At the HSE06 hybrid DFT level, Al2ZnSnN4 (Pm, no. 6) (at the lattice parameters of Sc2ZnSnN4) shows a calculated E_g (direct) of 1.678 eV and a hole effective mass (harmonic mean over directions) of 0.619 m₀.
According to HSE06 hybrid DFT, Ir2As3N (P2_1, no. 4) (at the lattice parameters of Ir2P3N) has a calculated E_g (direct) of 1.239 eV.
According to HSE12, C2H6Zn (P2_1/c, no. 14) (at p = 8 GPa) has a calculated E_g (direct) of 6.029 eV and a hole effective mass (harmonic mean over directions) of 1.301 m₀.
At the rMS-RPBEl level, ordered AgCuAl0.5In0.5GaSe2Te2 (C2, no. 5) ((100)-plane biaxial strain: +2%, cell clamped out of plane) shows a calculated E_g (direct) of 0.329 eV.
According to HSE06 hybrid DFT, C54 RuAl2 ((001) biaxial strain, ε = -2%) has a calculated E_g (direct) of 1.795 eV, a strain-induced change in total energy of 14.18 meV atom⁻¹ and a ⟨σ_∥⟩ (tension positive) of -8.736 GPa.
At the TPSSh level, Sr2Ca2Sb2Te (I4/mmm, no. 139) shows a calculated E_g (direct) of 1.054 eV.
At the DFT-LDA level, 1T-GeS2 (P-3m1) shows a calculated E_g (direct) of 1.075 eV.
According to DSH, LiLu2NbO6 (P2_1/c, no. 14) (at the lattice parameters of LiLa2NbO6) has a calculated E_g (direct) of 6.535 eV.
At the HSE06+D3 level, C4H9PO4Se (Pc, no. 7) shows a calculated E_g (direct) of 5.104 eV.
According to HSE06 hybrid DFT, Cu4ZnCdGe2S2Se6 (Cm) (at 3 GPa) has a calculated E_g (direct) of 1.212 eV.
At the HSE06 hybrid DFT level, YScAl2N4 (R3m, no. 160) shows a calculated E_g (direct) of 2.219 eV.
At the mBEEF level, C38H40Cl6N6O2S2 (P-1, no. 2) (at p = 1 GPa) shows a calculated E_g (direct) of 0.734 eV.